DFT results

HSE06 gives N on O's site next to Si on La's site in hexagonal La2O3 (space group P-3m1) (charge +1, spin 1/2, on the O site with 6 La at a mean 2.73 Å, about Cs symmetry, nucleus: La with 6 O at 2.35 to 2.88 Å and 1 N at 2.75 Å, 2.75 Å from the atom with the most spin, mean of 2 alike) (remark: this charge is never the stable one; the isotropic part lacks core polarization) a ¹³⁹La A-tensor principal component (smallest in magnitude) of -12.8 MHz, a principal ¹³⁹La hyperfine coupling of second-largest magnitude of -15.5 MHz and a largest-magnitude principal value of the HFC tensor A(¹³⁹La) of -18.8 MHz.